Simulation summary

At the PBEsol level, MnGe2 (space group C2/m) shows a mean bond length between the Mn site and its 11 nearest neighbours of 2.607 Å.